At the HSE06 level, V_Co^{0} in Al4PtCo2Ru [R-3m] (32-atom host supercell) shows a density of states within about 0.4 eV of the Fermi energy of 0.211 states/eV per atom.

According to TM, V_Cu^{0} (next to 8 Ag and 4 Cu) in Cu3Ag5 [Cm] (32-atom host supercell) has a density of states within about 0.4 eV of the Fermi energy of 0.293 states/eV per atom.

At the HISS level, I_Te (site 1 of 2) in BiIn4Te3 [I4/mmm] (sublattice concentration 1/12) shows a density of states within about 0.4 eV of the Fermi energy of 0.321 states/eV per atom.

At the vdW-DF3-opt1 level, Pd_Al^{0} in Al2Pd5 [P-1] (28-atom host supercell) shows a density of states within about 0.4 eV of the Fermi energy of 0.470 states/eV per atom.

According to BLYP, Ni_Zn^{0} in ZnCu6Ni [P4/mmm] (32-atom host supercell) has a density of states within about 0.4 eV of the Fermi energy of 0.357 states/eV per atom.

At the r2SCAN level, Zr4MgN5 [I4/m] shows a density of states within about 0.4 eV of the Fermi energy of 0.216 states/eV per atom.

According to PBEsol, Co_Fe in GaFe3Si2 [P6/mmm] (dopant: Co, 16.7%) has a density of states within about 0.4 eV of the Fermi energy of 0.667 states/eV per atom, an electron spin polarization in an energy window around E_F of -54.12 %, a total magnetic moment per cell of 6.945 Bohr magnetons and a highest spin moment of any atom of 1.464 Bohr magnetons.

According to PBEsol, a neutral N interstitial in SrIr4Zn8 [C2/m] (26-atom cell) has a density of states within about 0.4 eV of the Fermi energy of 0.422 states/eV per atom.

According to HSE12, W7MoNb13Hf7C21 [R3] has a density of states within about 0.4 eV of the Fermi energy of 0.179 states/eV per atom.

At the r²SCAN+D3(BJ)-ATM level, V_N^{0} (site 1 of 3) in Ti7CN6 [C2/m] (42-atom host supercell) shows a density of states within about 0.4 eV of the Fermi energy of 0.387 states/eV per atom.

At the HSE06 level, V_As^{0} (site 2 of 3) in NbTa5As3P3 [P3m1] (36-atom host supercell) shows a density of states within about 0.4 eV of the Fermi energy of 0.208 states/eV per atom.

At the r2SCAN level, Nb_i^{0} in NbLaSi3 [P63/mmc] (30-atom host supercell) shows a density of states within about 0.4 eV of the Fermi energy of 0.403 states/eV per atom.

At the r2SCAN level, S substituting for C in Y3SnC [R-3m] (1 in 7) shows a density of states within about 0.4 eV of the Fermi energy of 0.470 states/eV per atom.

At the HISS level, Ni9Al3C [P4/mmm] shows a density of states within about 0.4 eV of the Fermi energy of 0.315 states/eV per atom.

At the HSE12s level, V_Ti^{0} (7-fold site) in SnNi2Ti2 [P42/mnm] (40-atom host supercell) shows a density of states within about 0.4 eV of the Fermi energy of 0.445 states/eV per atom.

At the r²SCAN+SOC level, La substituting for Y in YCuSi [P63/mmc] (1 in 8) shows a density of states within about 0.4 eV of the Fermi energy of 0.428 states/eV per atom.

At the PBEsol level, a neutral Nb vacancy (site 3 of 3) in Ta3Nb5 [P4/mmm] (32-atom cell) shows a density of states within about 0.4 eV of the Fermi energy of 1.329 states/eV per atom.

According to PBEsol, Ni_Cr in CrV7 [I4/mmm] (sublattice concentration 1/4) has a density of states within about 0.4 eV of the Fermi energy of 1.365 states/eV per atom.

According to rev-vdW-DF2, Ag2CuAl4 [Imm2] has a density of states within about 0.4 eV of the Fermi energy of 0.330 states/eV per atom.

According to PBEsol, a neutral Li interstitial in SrCuTeO6 [P312] (27-atom cell) has a density of states within about 0.4 eV of the Fermi energy of 0.303 states/eV per atom, an electron spin polarization in an energy window around E_F of 48.05 %, a total magnetic moment per cell of 4 Bohr magnetons and a highest spin moment of any atom of 0.574 Bohr magnetons.

According to r2SCAN, VTi4O8 [C2/m] has a density of states within about 0.4 eV of the Fermi energy of 0.383 states/eV per atom, an electron spin polarization in an energy window around E_F of 17.10 % and a highest spin moment of any atom of 1.549 Bohr magnetons.

At the PBEsol level, Al_B in T2-phase Ta5B2Ge (dopant: Al, 12.5%) shows a density of states within about 0.4 eV of the Fermi energy of 0.368 states/eV per atom.

According to optPBE-vdW, trigonal Ti2C [R-3m] has a density of states within about 0.4 eV of the Fermi energy of 0.682 states/eV per atom.

According to r2SCAN, AlAu4P10 [R3m] has a density of states within about 0.4 eV of the Fermi energy of 0.213 states/eV per atom.